Simulation summary

Formula & Case & Functional & Remark & Electronic energy of the quintet relative to the septet [eV] \\
\hline
gaseous Mn(O2CH)2⁻ & septet, anion of: bis(formato)manganese & r2SCAN-D4//ωB97X-D3(BJ) & a ground state's spin is unsure & 0.19 \\
gaseous Mo(N2) & name: (dinitrogen)molybdenum & r2SCAN-D4//ωB97X-D3(BJ) & - & 0.35 \\